{"formula": "Nb (niobium)", "sg": "Im-3m, #229", "xc": "TM", "calculated band gap [eV]": 0.00, "expt.": "band gap 0 eV (a metal, no gap)"}
{"formula": "Sb2Te3 (antimony(III) telluride)", "sg": "P-3m1, #164", "case": "uniaxial strain ε = +2% along [1-100]", "xc": "GW (G0W0 from r2SCAN)", "remark": "doubtful", "calculated band gap [eV]": 0.54, "expt.": "unstrained Sb2Te3 (phase not stated): band gap 0.3 eV (thermal gap, slowly crystallized samples; zero gap also reported)"}
{"formula": "Ti3Cu", "sg": "Pm-3m", "case": "+1% biaxial strain in the (110) plane", "xc": "rSCAN", "calculated band gap [eV]": 0.00}
{"formula": "Ba2Mg5Si3", "sg": "P4mm", "xc": "r2SCAN meta-GGA", "calculated band gap [eV]": 0.00}